{"formula": "methylated amorphous SiO2 with 2.8 × 10¹⁴ Si-CH3/cm² and 1.4 × 10¹⁴ OH/cm² (SiOCH model)", "case": "reaction O-H* + Ru(EtCp)2 → O-Ru(EtCp)* + EtCpH (Ru(EtCp)2 = bis(ethylcyclopentadienyl)ruthenium) at a full inhibitor layer of butanoic acid (bound by nPrCOOH + OH* → C4H7O2* + H2O; 0.7 per nm²), 1.45 nm² supercell", "xc": "r2SCAN+rVV10", "remark": "one patch of a glass that a learned potential made; the slab may have a lower form", "reacting H-C distance at the transition state [Å]": 1.35, "reacting Ru-O distance at the transition state [Å]": 2.15, "reacting O-H distance at the transition state [Å]": 1.26, "shortest reacting Ru–C distance at the TS (of 5) [Å]": 2.18, "longest reacting Ru–C bond distance in the transition-state structure, of 5 [Å]": 3.00}
{"formula": "Hf1 Si2", "sg": "Cmcm", "case": "exchange of a host Si atom with a neighboring Si vacancy, 3.41 Å hop, Δr = (-0.5, 0.2, 0) in fractional coordinates, Si 4c site (NN Si, 2.58 Å) → Si 4c site (NN Si, 2.39 Å)", "xc": "LAK + a wind-force scattering model", "remark": "the same calculation in r2SCAN missed its lab check; its sign is often wrong in transition metals", "electromigration wind-force coefficient K, Z*_wind × ρ, with j parallel to the jump vector (negative = force in the direction of electron flow) [μΩ·cm]": -50}
{"formula": "F⁻-mediated splitting of Si(CH3)(NH2)2-NHSiH3 (SiCN model cluster) at its Si–N bond under aqueous conditions", "case": "3 extra explicit H2O, [etchant] = 1 M, associative pathway", "xc": "ωB97M-V/SMD//B3LYP-D4", "remark": "this method missed its lab check", "relative electronic energy of the product complex (separated reactants set to zero) [kJ/mol]": -11.8}
{"formula": "diamond cubic Si", "case": "Al_{Si}–Al_{Si}, charge -1, spin 1/2, about D3d symmetry, nucleus: Si with 3 Si at 2.34 to 2.35 Å and 1 Al at 2.40 Å, 2.4 Å from the atom with the most spin, mean of 6 alike", "xc": "PBEsol on HSE06 geometries", "remark": "the isotropic part lacks core polarization", "isotropic hyperfine constant a(²⁹Si) [MHz]": -6.21, "anisotropic HF interaction constant b for ²⁹Si (defined by A∥ = a + 2b) [MHz]": -2.87}
{"formula": "C6* (chain) → CCCC* + C2* on Ru(0001)", "case": "chain-C6: a chain of bare carbon atoms", "xc": "r2SCAN+rVV10//rev-vdW-DF2", "remark": "not checked against measurements", "reaction energy with each species adsorbed separately [eV]": -0.05}
{"formula": "C4 Ru1 Sc3", "sg": "Immm", "case": "r²SCAN geometry, a < b < c setting", "xc": "HSE06 + Boltzmann transport with a constant relaxation time", "remark": "the same calculation in r2SCAN missed its lab check on Hall coefficients for a constant mean free path; the lattice has imaginary phonons at 295 K in one or more functionals; the mean Hall coefficient's sign depends on the scattering that is assumed; so anisotropic that a polycrystal's value can lie far from the mean", "ordinary R_H (B ∥ a, B → 0, 295 K) [×10⁻¹⁰ m³/C]": 4.17, "ordinary low-field Hall coefficient R_H for B ∥ b at 295 K (negative for electrons) [×10⁻¹⁰ m³/C]": 9.67, "ordinary Hall coefficient R_0 in the low-field limit (T = 295 K, H ∥ c, negative for electrons) [×10⁻¹⁰ m³/C]": 0.549, "orientation-averaged normal Hall coefficient at 295 K (low field, negative for n-type conduction) [×10⁻¹⁰ m³/C]": 4.80}
{"formula": "polar orthorhombic (Pca21) Hf0.5Zr0.5O2 with Sc on 6.25% of the cation sites and compensating vacancies on 1.56% of the O sites", "case": "(111) film at -2% biaxial strain, one quasi-random Hf15Zr15Sc2O63 cell, uniform polarization reversal through the tetragonal structure", "xc": "r2SCAN", "remark": "the same calculation in r2SCAN+rVV10 missed its lab check; real films switch at far lower fields", "forward-switching intrinsic E_c, from the steepest gradient of the energy–polarization path [MV/cm]": 9.7, "intrinsic coercive field from the maximum slope of the switching path, backward [MV/cm]": 8.5}
{"formula": "dissociation of adsorbed Mo(NH2)(CO)4 into adsorbed Mo(NH)(CO)4 and H on Mo/N-terminated β-Mo2N(001)", "xc": "rev-vdW-DF2", "remark": "this method missed its lab check; only an estimate, as no saddle converged", "barrier height from the adsorbed reactant to the transition state [eV]": 1.18}
{"formula": "Ga-Zn-O in the amorphous phase (Ga:Zn at. ratio 2:1)", "case": "Zn atom (bonded to 4 O; 2.27 Å from the defect) at an O vacancy (charge +2; the missing O was bonded to 2 Ga and 2 Zn; nearest metals Ga at 1.8 Å, Zn at 2.3 Å, Zn at 2.6 Å, Ga at 2.6 Å and Zn at 3.0 Å)", "xc": "HSE06 on r2SCAN geometries", "remark": "such values missed their lab check; a learned potential made the glass; includes a lasting rearrangement of the glass", "⁶⁷Zn quadrupolar coupling constant C_Q [MHz]": 36.1}
{"formula": "Al1 Ru1", "sg": "Pm-3m", "case": "unsupported nanowire of diameter 0.81 nm with its axis along [111], made, 20 atoms per unit cell, composition Al10Ru10", "xc": "PBEsol + non-self-consistent spin-orbit coupling on rescaled r2SCAN geometries", "remark": "functionals differ widely on its moments", "electronic density of states at the Fermi energy, N(E_F) [states/(eV atom)]": 1.03}
{"formula": "glassy InGaZnO4", "case": "Zn atom (with a share of the trapped electrons; neighbours O at 1.97, 2.04 and 2.12 Å; nearest metal Ga at 2.42 Å; 1.68 Å from the defect) at an O vacancy (charge 0; the missing O was bonded to 1 In, 1 Ga and 1 Zn; nearest metals Zn at 1.7 Å, Ga at 1.7 Å, In at 2.5 Å, Ga at 2.6 Å and In at 2.9 Å)", "xc": "r2SCAN ΔSCF", "remark": "not checked against measurements; a learned potential made the glass; includes a lasting rearrangement of the glass", "XPS chemical shift ΔE_b of the Zn 2p level relative to its mean in the defect-free film [eV]": -0.27}
{"formula": "Al3 Ni2", "sg": "P-3m1", "case": "V_{Al} center, crystallographic orbit of multiplicity 2, site-symmetry group 3m.", "xc": "r2SCAN + dilute-defect thermodynamics with r2SCAN vibrations", "remark": "this method missed its lab check on diffusion in compounds", "lg c_d at thermal equilibrium, 400 °C, stoichiometric material, c_d per lattice site": -22.1, "lg c_d at thermal equilibrium, 400 °C, +0.2 at.% Al off stoichiometry, c_d per lattice site": -22.8, "lg c_d at thermal equilibrium, 400 °C, +0.2 at.% Ni off stoichiometry, c_d per lattice site": -20.9}
{"formula": "rutile modification of TiO2", "case": "P21/c film, (101) orientation, in-plane lattice interpolated 25% from unstrained toward IrO2", "xc": "PBEsol", "remark": "not checked against measurements; its symmetry isn't settled", "strain energy relative to the unstrained cell [meV per formula unit]": 0.7, "mean biaxial stress (negative if compressive) [GPa]": -0.8, "basal-parameter misfit strain imposed on the film plane (+ tensile, − compressive) [%]": -0.66, "in-plane strain ε_c imposed through lattice constant c (tensile > 0) [%]": 1.83}
{"formula": "t-ZrO2:Gd (P42/nmc) with 6.25% Gd on the cation sublattice and 1.56% charge-compensating V_O on the O sublattice", "case": "in-plane lattice fixed to the polar phase's (001) plane at -2% biaxial strain, most stable orientation of this phase, one Zr30Gd2O63 special quasirandom structure", "xc": "LDA", "remark": "not checked against measurements", "tr(ε_∞)/3": 5.53}
{"formula": "In-Ga-Zn oxide (amorphous, 1:3:6 metal atomic ratio)", "case": "O atom (bonded to 1 Ga and 3 Zn; 3.13 Å from the defect) at an O vacancy holding one H (charge -1; as H on metal; the missing O was bonded to 1 Ga and 3 Zn; nearest metals Ga at 1.8 Å, Zn at 1.9 Å, Zn at 2.2 Å, Zn at 2.6 Å and Zn at 3.3 Å)", "xc": "LAK on r2SCAN geometries", "remark": "such values missed their lab check; a learned potential made the glass; metals trap two of the electrons, and in HSE06 such forms are almost never as stable as charge +1", "¹⁷O quadrupolar coupling constant C_Q [MHz]": 3.43}
{"formula": "the reaction SiClOCH(CH2N(CH3)2)(CH3)* → SiOCH(CH2N(CH3)2)(CH3)* + Cl* on Ni-terminated δ-Ni2Si(100) (axes b < a < c)", "xc": "optB88-vdW//rev-vdW-DF2", "remark": "the same calculation in rev-vdW-DF2 missed its lab check; the barrier may be far too high, as the path may not begin at the reactant's lowest pose", "barrier height from the adsorbed reactant to the transition state [eV]": 0.54}
{"formula": "isolated neutral O–Kr atom pair", "case": "lowest state identified, spin-unrestricted SCF", "xc": "scalar-relativistic r2SCAN", "number of unpaired electrons (n_α − n_β) at r = 1.2 Å": 0.00, "number of unpaired electrons (n_α − n_β) at r = 1.3 Å": 0.00, "number of unpaired electrons (n_α − n_β) at r = 1.4 Å": 0.00, "number of unpaired electrons (n_α − n_β) at r = 1.5 Å": 0.00, "number of unpaired electrons (n_α − n_β) at r = 1.6 Å": 0.00, "number of unpaired electrons (n_α − n_β) at r = 1.8 Å": 0.00}
{"formula": "alpha-Al2O3", "case": "Br_{O} center", "xc": "r2SCAN with HSE06 band edges", "remark": "the carriers may be the host's own; a charge may not be stable; the host's gap may be too narrow; this method missed its lab check", "transition level ε(2+/+) measured from the VBM [eV]": 0.55, "transition level ε(2+/+) measured down from the CBM [eV]": 7.56}
{"formula": "reaction Ir(acac)(CO)2* + O* → Ir(CH3C(O)CC(CH3)O)(CO)2* + OH* on Ir(111) precovered with 7.4 O per nm²", "case": "1.61 nm² cell, acac: acetylacetonate", "xc": "RPBE//rev-vdW-DF2", "activation energy E_a (reference: reactants adsorbed separately) [eV]": 2.42}
{"formula": "vapor-phase elimination of atomic Br from GeF2Br to give GeF2", "xc": "ωB97M-V//ωB97X-D3(BJ)", "remark": "not checked against measurements", "BDE at 0 K [eV]": 0.94}
{"formula": "wurtzite AlN", "case": "V_{N}–O_{N}, at the global minimum of its migration energy profile", "xc": "HSE06", "remark": "the pair may not be bound; a rival form or path lies close; not checked against measurements", "ΔV_rel (q = +2, E_F = E_V) [Å3]": -0.9, "relaxation volume of the defect with charge +2, electron chemical potential at the CBM [Å3]": 13.0}
{"formula": "polar o-phase (Pca21) ZrO2 (111) layer between two grounded Al (111) contacts", "case": "6 cation planes thick, fcc Al strained to fit the film, abrupt single-domain model, polarization counted from cubic fluorite, at the interface that the polarization points toward", "xc": "r2SCAN+rVV10", "remark": "not checked against measurements", "N_contacts/A for O(film)–Al(electrode) [per nm²]": 6.6, "closest O(film)···Al(electrode) contact [Å]": 1.84, "mean interfacial bond length between film O and electrode Al [Å]": 1.92, "N_contacts/A for Zr(film)–Al(electrode) [per nm²]": 24.1, "closest Zr(film)···Al(electrode) contact [Å]": 2.98, "mean interfacial bond length between film Zr and electrode Al [Å]": 3.25}
{"formula": "clean Mo(110)", "case": "ordered monolayer of the phosphonic acid C2H7O3P (R-PO(OH)2 → RPO3H* + ½ H2, R = ethyl), grafting density 4.77 molecules/nm², 1 per simulation cell", "xc": "r2SCAN+rVV10 on rev-vdW-DF2 geometries", "remark": "not checked against measurements", "reaction energy per molecule relative to the uncoated surface and gas-phase molecules (negative = favorable) [eV]": -3.18, "work function of the bare surface [eV]": 4.76}
{"formula": "gas-phase reaction cyclo[C(CH3)CH2CH2CH2CH] → MeCpH + H2", "case": "MeCpH: 1-methylcyclopentadiene", "xc": "CCSD(T)//PBE0-D3(BJ)", "remark": "not checked against measurements", "ΔH_298K of reaction [kJ/mol]": 103.4}